First-principles data

* monoclinic hafnium dioxide, Ba-on-Hf substitution next to a F-on-O substitution (Ba_Hf–F_O), O site with 3 Hf ligands, mean bond length 2.08 Å, net spin moment 1 μB when the charge is -2 and 0 μB when it is -3: HISS (remark: it has rearranged away from the named sites; one charge is never the lowest (negative U); this method missed its lab check) (3-/2-) charge transition level above the VBM 6.31 eV, (3-/2-) charge transition level below the CBM 0.27 eV
* rutile GeO2 in P42/mnm, Rh on Ge's site: r2SCAN with HSE06 band edges (remark: less sure for a partly filled d or f shell; the host's gap may be too narrow) (0/1+) charge transition level above the VBM 1.16 eV, (0/1+) charge transition level below the CBM 2.59 eV, (1-/0) charge transition level above the VBM 2.35 eV, (1-/0) charge transition level below the CBM 1.41 eV
* Aurivillius-phase SBT in Cmc21, orthorhombic, Ir-on-Sr substitution (Ir_Sr): r2SCAN with HSE06 band edges (remark: spin-orbit coupling matters here, and is left out; less sure for a partly filled d or f shell; the host's gap is unsure) (2+/3+) charge transition level above the VBM 1.10 eV, (2+/3+) charge transition level below the CBM 2.67 eV, (1+/2+) charge transition level above the VBM 1.63 eV, (1+/2+) charge transition level below the CBM 2.13 eV, (1-/1+) charge transition level above the VBM 2.57 eV, (1-/1+) charge transition level below the CBM 1.19 eV
* beta-Si3N4 in P63/m, Ti on Si's site next to a vacancy of N, on the N site with 3 Si neighbours at a mean 1.74 Å, net spin 0 μB at charge -1 and 1 μB at charge -2, in a metastable form at charge -1: HISS (remark: this method missed its lab check) (2-/1-) charge transition level above the VBM 4.12 eV, (2-/1-) charge transition level below the CBM 2.51 eV
* alpha-quartz SiO2 in P3221, P on Si's site next to interstitial H, net spin 0 μB at charge 0 and 1 μB at charge -1: HSE06 (remark: one charge is never the lowest (negative U)) (1-/0) charge transition level above the VBM 7.36 eV, (1-/0) charge transition level below the CBM 0.46 eV
* wurtzite beryllia, Rh-on-Be substitution (Rh_Be): G₀W₀@r2SCAN + r2SCAN relaxation energies (remark: less sure for a partly filled d or f shell; an unsure finite-size correction; the host's gap may be too narrow; not converged with the cell's size; not checked against measurements) (3-/2-) charge transition level above the VBM 8.76 eV
* rutile stannic oxide in P42/mnm, tetragonal, Fe-on-Sn substitution (Fe_Sn), most stable geometry for each charge state: DD-r2SCAN (remark: not checked against measurements) (1-/0) charge transition level above the VBM 1.27 eV, pressure coefficient of ε(0/-1) − EV 19 meV/GPa, pressure coefficient of EC − ε(0/-1) 34 meV/GPa
* 2H-MoTe2 in P63/mmc, Ba on Mo's site: r2SCAN+rVV10 with HSE06 band edges (remark: not converged with the cell's size; a charge may not be stable) (1-/0) charge transition level above the VBM 0.34 eV, (1-/0) charge transition level below the CBM 0.85 eV
* antiferrodistortive strontium titanium oxide, Ag-on-Ti substitution (Ag_Ti), total magnetic moment 2 μB for q = -1 and 1 μB for q = -2: HSE06 (remark: depends on the cell's size; may include a distortion of the host itself) (2-/1-) charge transition level above the VBM 1.52 eV, (2-/1-) charge transition level below the CBM 1.83 eV
* normal spinel magnesium aluminum oxide, Pd-on-Al substitution (Pd_Al): DD-RSH-CAM (remark: less sure for a partly filled d or f shell; the host's gap may be too wide) (3-/2-) charge transition level above the VBM 8.22 eV, (3-/2-) charge transition level below the CBM 1.02 eV
* zinc-blende CdTe in F-43m, Sb on Cd's site, net spin 1 μB at charge +2 and 0 μB at charge +1: HSE06 (1+/2+) charge transition level above the VBM 0.07 eV, (1+/2+) charge transition level below the CBM 1.44 eV
* InAl3As4 in P-43m, Li on Al's site, an ordered alloy: DD-RSH-CAM (remark: may be too deep; not converged with the cell's size) (1-/0) charge transition level above the VBM 0.44 eV, (1-/0) charge transition level below the CBM 1.81 eV, (2-/1-) charge transition level above the VBM 0.68 eV, (2-/1-) charge transition level below the CBM 1.57 eV
* MgO in Fm-3m, interstitial Cr: DD-RSH-CAM (remark: a lower state may be missing; less sure for a partly filled d or f shell; a charge may not be stable; the carriers may be the host's own; the host's gap may be too wide; the guest may have taken a host atom's site; this method missed its lab check) (3+/4+) charge transition level above the VBM 0.07 eV, (3+/4+) charge transition level below the CBM 8.46 eV
* monolayer phosphorene (free-standing) containing Ni_P: HSE06 (remark: depends on the cell's size; the carrier is lower when delocalised; such values missed their lab check) (0/1+) charge transition level above the VBM -0.44 eV, (0/1+) charge transition level below the CBM 2.04 eV, defect level ε(+1/0) with respect to the vacuum level -5.90 eV
* zinc-blende GaAs in F-43m, Ga on As's site next to interstitial H, net spin 0 μB at charge +1 and 1 μB at charge 0: DD-r2SCAN (remark: the spin is unsure) (0/1+) charge transition level above the VBM 0.13 eV, (0/1+) charge transition level below the CBM 1.22 eV
* m-zirconium oxide, Ga-on-Zr substitution (Ga_Zr), net magnetization 2 μB (q = +1), 1 μB (q = 0), metastable geometry for q = +1: HISS (remark: the same atoms are lower as another defect; the host itself traps this carrier about as well; this method missed its lab check) (0/1+) charge transition level above the VBM 0.91 eV, (0/1+) charge transition level below the CBM 5.22 eV